Calculated properties

## wurtzite-structure Al0.83Sc0.17N with 50% of its cation sites occupied by Ga, stress-free, one quasi-random Ga24Al16Sc8N48 cell, single domain
r²SCAN+rVV10 results
remark: this method missed its lab check
d33 piezoelectric coefficient: 6.8 pm/V
d31 piezoelectric coefficient: -2.9 pm/V
d15 piezoelectric coefficient: -3.3 pm/V
film piezoelectric modulus d33,f under substrate clamping, along c: 4.59 pm/V

## polar orthorhombic (Pca21) Hf0.5Zr0.5O2 with Y on 3.12% of the cation sites, Gd on 3.12% of the cation sites and compensating vacancies on 1.56% of the O sites, stress-free, one quasi-random Hf15Zr15YGdO63 cell, single domain, axis 1 the long one and 3 along the polarization as counted from fluorite
DFT-HSE06 results
remark: not checked against measurements
d33 piezoelectric coefficient: -1.6 pm/V
d31 piezoelectric coefficient: -3.4 pm/V
d32 piezoelectric coefficient: -2.2 pm/V
d15 piezoelectric coefficient: -3.6 pm/V
d24 piezoelectric coefficient: 6.3 pm/V
film piezoelectric modulus d33,f under substrate clamping, along c: -3.23 pm/V

## polar orthorhombic (Pca21) HfO2 with Gd on 6.25% of the cation sites and F on 3.12% of the anion sites, stress-free, one quasi-random Hf30Gd2O62F2 cell, single domain, axis 1 the long one and 3 along the polarization as counted from fluorite
DFT-r2SCAN results
remark: not checked against measurements
d33 piezoelectric coefficient: -1.6 pm/V
d31 piezoelectric coefficient: -3.9 pm/V
d32 piezoelectric coefficient: -1.5 pm/V
d15 piezoelectric coefficient: -3.4 pm/V
d24 piezoelectric coefficient: 7.1 pm/V
film piezoelectric modulus d33,f under substrate clamping, along c: -3.19 pm/V

## hexagonal wurtzite Al0.67Sc0.33N with a cation-site Mg fraction of 2.08% and an anion-site O fraction of 2.08%, stress-free, one quasi-random Al31Sc16MgN47O cell, single domain
DFT-r2SCAN results
remark: the same calculation in r2SCAN+rVV10 missed its lab check
d33 piezoelectric coefficient: 23.2 pm/V
d31 piezoelectric coefficient: -8.4 pm/V
d15 piezoelectric coefficient: -2.2 pm/V
film piezoelectric modulus d33,f under substrate clamping, along c: 12.43 pm/V

## wurtzite-structure BeO with 8.33% of its cation sites occupied by Zn, stress-free, one quasi-random Be44Zn4O48 cell, single domain
DFT-r2SCAN results
remark: not checked against measurements
d33 piezoelectric coefficient: 1.0 pm/V
d31 piezoelectric coefficient: -0.6 pm/V
d15 piezoelectric coefficient: -0.5 pm/V
film piezoelectric modulus d33,f under substrate clamping, along c: 0.79 pm/V

## nitrogen-doped polar orthorhombic ZrO2 (space group Pca2_1), N on 6.25% of anion sites, compensating V_O on 3.12% of O sites, stress-free, Zr32O58N4 cell, single domain, axis 1 the long one and 3 along the polarization as counted from fluorite
DFT-HSE06 results
remark: not checked against measurements; the polar phase is strongly distorted; a more distorted form of the stress-free polar phase is lower
d33 piezoelectric coefficient: 0.5 pm/V
d31 piezoelectric coefficient: -1.6 pm/V
d32 piezoelectric coefficient: -1.6 pm/V
d15 piezoelectric coefficient: 0.7 pm/V
d24 piezoelectric coefficient: 12.5 pm/V
film piezoelectric modulus d33,f under substrate clamping, along c: -0.42 pm/V

## wz-ZnO with Si and compensating vacancies on 2.08% and 2.08% of the cation lattice sites, respectively, stress-free, one quasi-random Zn46SiO48 cell, single domain
DFT-HSE06 results
remark: the same calculation in r2SCAN+rVV10 missed its lab check
d33 piezoelectric coefficient: 10.2 pm/V
d31 piezoelectric coefficient: -5.0 pm/V
d15 piezoelectric coefficient: -10.0 pm/V
film piezoelectric modulus d33,f under substrate clamping, along c: 5.54 pm/V

## Al–Ti co-doped polar o-phase ZrO2 (Pca2_1) with Al on 12.5% and Ti on 6.25% of cation sites, compensated by vacancies on 3.12% of O sites, stress-free, one quasi-random Zr26Al4Ti2O62 cell, single domain, axis 1 the long one and 3 along the polarization as counted from fluorite
DFT-PBEsol results
remark: not checked against measurements; uncertain, as one strain is very soft
d33 piezoelectric coefficient: -5.2 pm/V
d31 piezoelectric coefficient: -4.6 pm/V
d32 piezoelectric coefficient: -0.4 pm/V
d15 piezoelectric coefficient: -7.6 pm/V
d24 piezoelectric coefficient: 6.0 pm/V

## wurtzite-structure AlN containing 12.5 at.% boron and 12.5 at.% lanthanum relative to total cations, stress-free, one quasi-random Al36B6La6N48 cell, single domain
DFT (LDA) results
remark: the same calculation in r2SCAN+rVV10 missed its lab check; uncertain, as one strain is very soft
d33 piezoelectric coefficient: 9.4 pm/V
d31 piezoelectric coefficient: -3.8 pm/V
d15 piezoelectric coefficient: -10.6 pm/V

## wurtzite-structure GaN containing 8.33 at.% magnesium and 4.17 at.% tantalum relative to total cations, stress-free, one quasi-random Ga42Mg4Ta2N48 cell, single domain
r²SCAN+rVV10 results
remark: this method missed its lab check
d33 piezoelectric coefficient: 3.6 pm/V
d31 piezoelectric coefficient: -1.7 pm/V
d15 piezoelectric coefficient: -3.3 pm/V
film piezoelectric modulus d33,f under substrate clamping, along c: 2.63 pm/V

## selenium-substituted ZnO in the wurtzite structure at an anion-site concentration of 8.33%, stress-free, Zn48O44Se4 cell, single domain
r²SCAN+rVV10 results
remark: this method missed its lab check
d33 piezoelectric coefficient: 11.6 pm/V
d31 piezoelectric coefficient: -5.9 pm/V
d15 piezoelectric coefficient: -13.9 pm/V
film piezoelectric modulus d33,f under substrate clamping, along c: 5.83 pm/V

## wurtzite-structure GaN containing 12.5 at.% lithium and 12.5 at.% phosphorus relative to total cations, stress-free, one quasi-random Ga36Li6P6N48 cell, single domain
DFT (LDA) results
remark: the same calculation in r2SCAN+rVV10 missed its lab check
d33 piezoelectric coefficient: 2.2 pm/V
d31 piezoelectric coefficient: -1.4 pm/V
d15 piezoelectric coefficient: -3.3 pm/V
film piezoelectric modulus d33,f under substrate clamping, along c: 1.42 pm/V

## wurtzite Al0.75Sc0.25N with Si on 4.17% of the cation sites and C on 4.17% of the anion sites, stress-free, one quasi-random Al34Sc12Si2C2N46 cell, single domain
DFT (LDA) results
remark: the same calculation in r2SCAN+rVV10 missed its lab check
d33 piezoelectric coefficient: 21.3 pm/V
d31 piezoelectric coefficient: -7.6 pm/V
d15 piezoelectric coefficient: -2.6 pm/V
film piezoelectric modulus d33,f under substrate clamping, along c: 12.03 pm/V

## wurtzite-structure AlN containing 12.5 at.% magnesium and 12.5 at.% hafnium relative to total cations, stress-free, one quasi-random Al36Mg6Hf6N48 cell, single domain
DFT-PBEsol results
remark: the same calculation in r2SCAN+rVV10 missed its lab check
d33 piezoelectric coefficient: 18.5 pm/V
d31 piezoelectric coefficient: -6.6 pm/V
d15 piezoelectric coefficient: -2.9 pm/V
film piezoelectric modulus d33,f under substrate clamping, along c: 11.42 pm/V

## wurtzite-structure ZnO containing 16.7 at.% lithium and 16.7 at.% yttrium relative to total cations, stress-free, one quasi-random Zn32Li8Y8O48 cell, single domain
DFT-PBEsol results
remark: the same calculation in r2SCAN+rVV10 missed its lab check
d33 piezoelectric coefficient: 20.9 pm/V
d31 piezoelectric coefficient: -9.2 pm/V
d15 piezoelectric coefficient: -11.3 pm/V
film piezoelectric modulus d33,f under substrate clamping, along c: 10.72 pm/V

## wz-Al0.75Sc0.25N with Zr and compensating vacancies on 12.5% and 4.17% of the cation lattice sites, respectively, stress-free, one quasi-random Al28Sc12Zr6N48 cell, single domain
DFT (LDA) results
remark: the same calculation in r2SCAN+rVV10 missed its lab check
d33 piezoelectric coefficient: 37.6 pm/V
d31 piezoelectric coefficient: -12.8 pm/V
d15 piezoelectric coefficient: -1.7 pm/V
film piezoelectric modulus d33,f under substrate clamping, along c: 18.79 pm/V

## polar orthorhombic (Pca21) HfO2 with Al on 6.25% of the cation sites, Sc on 6.25% of the cation sites and compensating vacancies on 3.12% of the O sites, stress-free, one quasi-random Hf28Al2Sc2O62 cell, single domain, axis 1 the long one and 3 along the polarization as counted from fluorite
DFT-r2SCAN results
remark: not checked against measurements; uncertain, as one strain is very soft; functionals disagree widely
d33 piezoelectric coefficient: 7.9 pm/V

## polar orthorhombic (Pca21) HfO2 with Pb on 6.25% of the cation sites and compensating vacancies on 3.12% of the O sites, stress-free, one quasi-random Hf30Pb2O62 cell, single domain, axis 1 the long one and 3 along the polarization as counted from fluorite
DFT-r2SCAN results
remark: not checked against measurements
d33 piezoelectric coefficient: -1.2 pm/V
d31 piezoelectric coefficient: -4.2 pm/V
d32 piezoelectric coefficient: -2.7 pm/V
d15 piezoelectric coefficient: -3.9 pm/V
d24 piezoelectric coefficient: 5.9 pm/V
film piezoelectric modulus d33,f under substrate clamping, along c: -3.23 pm/V

## wurtzite AlN with Zn on 4.17% of the cation sites and Zr on 4.17% of the cation sites, stress-free, one quasi-random Al44Zn2Zr2N48 cell, single domain
DFT-HSE06 results
remark: the same calculation in r2SCAN+rVV10 missed its lab check
d33 piezoelectric coefficient: 6.6 pm/V
d31 piezoelectric coefficient: -2.6 pm/V
d15 piezoelectric coefficient: -2.8 pm/V
film piezoelectric modulus d33,f under substrate clamping, along c: 4.85 pm/V

## wurtzite ZnO with Sr on 16.7% of the cation sites, stress-free, one quasi-random Zn40Sr8O48 cell, single domain
DFT-r2SCAN results
remark: the same calculation in r2SCAN+rVV10 missed its lab check
d33 piezoelectric coefficient: 18.2 pm/V
d31 piezoelectric coefficient: -8.7 pm/V
d15 piezoelectric coefficient: -15.2 pm/V
film piezoelectric modulus d33,f under substrate clamping, along c: 7.95 pm/V

## wurtzite AlN:In with 25% cation substitution and In columns running along the c axis, stress-free, Al36In12N48 cell, single domain
DFT-r2SCAN results
remark: the same calculation in r2SCAN+rVV10 missed its lab check
d33 piezoelectric coefficient: 5.3 pm/V
d31 piezoelectric coefficient: -2.3 pm/V
d15 piezoelectric coefficient: -3.5 pm/V
film piezoelectric modulus d33,f under substrate clamping, along c: 3.90 pm/V

## hexagonal wurtzite Al0.67Sc0.33N with a cation-site Zn fraction of 2.08% and an anion-site O fraction of 2.08%, stress-free, one quasi-random Al31Sc16ZnN47O cell, single domain
DFT-PBEsol results
remark: the same calculation in r2SCAN+rVV10 missed its lab check
d33 piezoelectric coefficient: 36.9 pm/V
d31 piezoelectric coefficient: -12.8 pm/V
d15 piezoelectric coefficient: -2.8 pm/V
film piezoelectric modulus d33,f under substrate clamping, along c: 17.31 pm/V

## wurtzite GaN with Sr on 8.33% of the cation sites and Si on 8.33% of the cation sites, stress-free, one quasi-random Ga40Sr4Si4N48 cell, single domain
DFT-r2SCAN results
remark: the same calculation in r2SCAN+rVV10 missed its lab check
d33 piezoelectric coefficient: 3.8 pm/V
d31 piezoelectric coefficient: -1.6 pm/V
d15 piezoelectric coefficient: -3.9 pm/V
film piezoelectric modulus d33,f under substrate clamping, along c: 2.75 pm/V

## oxygen-deficient ferroelectric o-phase Hf0.75Zr0.25O2 (Pca2_1), uncompensated, O-site vacancy fraction 6.25%, stress-free, one quasi-random Hf24Zr8O60 cell, single domain, axis 1 the long one and 3 along the polarization as counted from fluorite
r²SCAN+rVV10 results
remark: not checked against measurements
d33 piezoelectric coefficient: -4.3 pm/V
d31 piezoelectric coefficient: -1.1 pm/V
d32 piezoelectric coefficient: -1.9 pm/V
d15 piezoelectric coefficient: -1.2 pm/V
d24 piezoelectric coefficient: 6.8 pm/V
film piezoelectric modulus d33,f under substrate clamping, along c: -5.38 pm/V

## wurtzite-structure AlN containing 8.33 at.% beryllium and 8.33 at.% germanium relative to total cations, stress-free, one quasi-random Al40Be4Ge4N48 cell, single domain
r²SCAN+rVV10 results
remark: this method missed its lab check
d33 piezoelectric coefficient: 4.8 pm/V
d31 piezoelectric coefficient: -1.9 pm/V
d15 piezoelectric coefficient: -2.2 pm/V
film piezoelectric modulus d33,f under substrate clamping, along c: 3.71 pm/V

## polar orthorhombic (Pca21) HfO2 with Fe on 18.8% of the cation sites and compensating vacancies on 4.69% of the O sites, stress-free, one quasi-random Hf26Fe6O61 cell, single domain, axis 1 the long one and 3 along the polarization as counted from fluorite
DFT-r2SCAN results
remark: not checked against measurements
d33 piezoelectric coefficient: -2.5 pm/V
d31 piezoelectric coefficient: -6.1 pm/V
d32 piezoelectric coefficient: -1.9 pm/V
d15 piezoelectric coefficient: -4.0 pm/V
d24 piezoelectric coefficient: 7.4 pm/V
film piezoelectric modulus d33,f under substrate clamping, along c: -4.19 pm/V

## polar orthorhombic (Pca21) Hf0.5Zr0.5O2 with Y on 6.25% of the cation sites, Ti on 3.12% of the cation sites and compensating vacancies on 1.56% of the O sites, stress-free, one quasi-random Zr15Hf14Y2TiO63 cell, single domain, axis 1 the long one and 3 along the polarization as counted from fluorite
r²SCAN+rVV10 results
remark: not checked against measurements
d33 piezoelectric coefficient: -1.8 pm/V
d31 piezoelectric coefficient: -2.3 pm/V
d32 piezoelectric coefficient: -2.3 pm/V
d15 piezoelectric coefficient: -2.0 pm/V
d24 piezoelectric coefficient: 8.9 pm/V
film piezoelectric modulus d33,f under substrate clamping, along c: -3.24 pm/V

## wurtzite-structure GaN with 16.7% of its cation sites occupied by Y, stress-free, one quasi-random Ga40Y8N48 cell, single domain
DFT-PBEsol results
remark: the same calculation in r2SCAN+rVV10 missed its lab check
d33 piezoelectric coefficient: 8.0 pm/V
d31 piezoelectric coefficient: -3.6 pm/V
d15 piezoelectric coefficient: -4.7 pm/V
film piezoelectric modulus d33,f under substrate clamping, along c: 5.05 pm/V

## La–Ge co-doped polar o-phase Hf0.5Zr0.5O2 (Pca2_1) with La on 12.5% and Ge on 6.25% of cation sites, compensated by vacancies on 3.12% of O sites, stress-free, one quasi-random Hf13Zr13La4Ge2O62 cell, single domain, axis 1 the long one and 3 along the polarization as counted from fluorite
DFT-PBEsol results
remark: not checked against measurements
d33 piezoelectric coefficient: -1.1 pm/V
d31 piezoelectric coefficient: 0.3 pm/V
d32 piezoelectric coefficient: -0.9 pm/V
d15 piezoelectric coefficient: 6.9 pm/V
d24 piezoelectric coefficient: 20.1 pm/V
film piezoelectric modulus d33,f under substrate clamping, along c: -1.35 pm/V

## hexagonal wurtzite Al0.75Sc0.25N with a cation-site Hf fraction of 4.17% and an anion-site C fraction of 4.17%, stress-free, one quasi-random Al34Sc12Hf2C2N46 cell, single domain
DFT-r2SCAN results
remark: the same calculation in r2SCAN+rVV10 missed its lab check
d33 piezoelectric coefficient: 17.7 pm/V
d31 piezoelectric coefficient: -6.3 pm/V
d15 piezoelectric coefficient: -2.0 pm/V
film piezoelectric modulus d33,f under substrate clamping, along c: 10.64 pm/V

## Pca2₁ ZrO2 with Al on 9.38% and V on 9.38% of the cation sites, stress-free, one quasi-random Zr26Al3V3O64 cell, single domain, axis 1 the long one and 3 along the polarization as counted from fluorite
DFT-r2SCAN results
remark: not checked against measurements; the polar phase is strongly distorted; uncertain, as one strain is very soft; functionals disagree widely
d33 piezoelectric coefficient: -10.0 pm/V

## orthorhombic Pca2_1 HfO2:Zr with Zr on 75% of cation sites and the dopants put into adjacent cation planes in turn, the planes normal to the polar phase's c axis, stress-free, Zr24Hf8O64 cell, single domain, axis 1 the long one and 3 along the polarization as counted from fluorite
DFT-PBEsol results
remark: not checked against measurements
d33 piezoelectric coefficient: -2.4 pm/V
d31 piezoelectric coefficient: -2.3 pm/V
d32 piezoelectric coefficient: -2.7 pm/V
d15 piezoelectric coefficient: -2.9 pm/V
d24 piezoelectric coefficient: 9.0 pm/V
film piezoelectric modulus d33,f under substrate clamping, along c: -4.04 pm/V